crystal & symmetry & theory & remark & result \\
\hline
TlInSe2 & Fd-3m & r2SCAN & without LO-TO splitting & ω$_{max}$(Γ) 165 cm⁻¹ \\
TaCo4Ga3 & P4/mmm & r2SCAN & - & compression modulus 184 GPa \\